Sn3Ge3Si8 in P1, neutral Sn self-interstitial (Sn_{i}), calculated in a cell of 42 atoms | PBEsol | electronic DOS in a window of about ±0.4 eV centered on the Fermi energy 0.139 states/eV per atom
fluorite-type NiSi2, Co-on-Si substitution (CoSi), 1/32 substitution | AM05 | electronic DOS in a window of about ±0.4 eV centered on the Fermi energy 0.296 states/eV per atom
Zn2Si3O8 in C2/m, neutral O vacancy defect (VO) (next to 3 Si and 1 Zn), vs. pure elements, 39 atoms/cell | PBEsol | ΔEf 5.93 eV
InCr2Cl6 in P-31m | r2SCAN+rVV10 | net spin moment 0.78 μB/atom
CuCa4 in P-1 | vdW-DF3-opt2 | electronic DOS in a window of about ±0.4 eV centered on the Fermi energy 1.012 states/eV per atom
Al2In6P5As3 in P1, neutral In vacancy defect (VIn) (site 2 of 6), calculated in a cell of 32 atoms | PBEsol (remark: doubtful) | total spin moment ms of the cell 0.402 μB | maximum spin magnetic moment on a single atom 0.073 μB
GeAl2O4 in Ama2, neutral O self-interstitial (O_{i}), calculated in a cell of 42 atoms | HSE06 | calculated largest energy gap near the Fermi level 5.123 eV | calculated HOMO-LUMO gap 5.123 eV
Cu2PdPt8 in P-1, neutral B in an interstitial position (B_{i}), calculated in a cell of 33 atoms | PBEsol | electronic DOS in a window of about ±0.4 eV centered on the Fermi energy 1.060 states/eV per atom
AgAuTiMg in F-43m, (110)-oriented surface, 4.6 Å thick | r2SCAN | E_surf 1.20 J/m^2
Al2Ga2AsSb3 in Cm, (010)-oriented surface, 10.7 Å thick | PBEsol | calculated direct gap Eg,dir 0.776 eV
HgCaI2 in R-3m, (11-20)-oriented surface, 15.4 Å thick | N12 | calculated band gap Eg 3.23 eV
BaB2VO6 in R-3, Al substituting for B, 1 in 8 | r2SCANh (remark: doubtful) | calculated largest energy gap near the Fermi level 1.757 eV
Sc4SiTe3 in I4/mmm, Ni substituting for Si, 1 in 4 | LDA (remark: doubtful: it includes the strain energy of another functional's geometry) | ΔE_sub 1.52 eV
MoTaSi in Pnma, (001)-oriented surface, 8.0 Å thick | r2SCAN | average nearest-neighbor distance ⟨dNN⟩ 2.529 Å | extent of the slab's atomic coordinates along the surface normal 6.423 Å | minimum interatomic distance 2.459 Å
ScY2N3 in P-3m1, (11-20)-oriented surface, 6.7 Å thick | PBEsol | E_surf 2.19 J/m^2
Cu4PdMg5 in P4/mmm, (110)-oriented surface, 8.8 Å thick | SOGGA | electronic DOS in a window of about ±0.2 eV centered on the Fermi energy 0.395 states/eV per atom
Al3InN2As2 in P3m1, (11-20)-oriented surface, 9.1 Å thick | vdW-DF3-opt2 | conduction band minimum below the vacuum level 4.85 eV
TaRhCoZn in F-43m, neutral Ta-on-Co antisite, 32-atom cell, from the pure elements | r2SCAN (remark: doubtful) | ΔEf 1.21 eV
BiGaMg2O6 in R3 | HSE06 | calculated largest energy gap near the Fermi level 2.972 eV | calculated HOMO-LUMO gap 2.657 eV
Al4Ga2AsSb5 in P3m1, neutral Sb vacancy defect (VSb) (site 2 of 5), vs. pure elements, 36 atoms/cell | HSE06 (remark: doubtful: it includes the strain energy of another functional's geometry) | ΔEf 3.86 eV
Zn3HgBe2S6 in C2 | MS1 | directionally averaged hole effective mass (harmonic mean) 0.534 m_e
Co3Cr in P4/mmm, neutral Co-on-Cr antisite defect (CoCr), Co-rich case, periodic cell with 32 atoms | PBEsol | ΔEf 0.21 eV
MgPtAl in Pnma, neutral Pt vacancy, 24-atom cell | r2SCAN | average outward displacement of the defect's nearest neighbors 0.049 Å | largest atomic shift in the host crystal 0.127 Å
RhIn3Na4Se8 in R-3m | PBEsol (remark: doubtful) | directionally averaged hole effective mass (harmonic mean) 0.907 m_e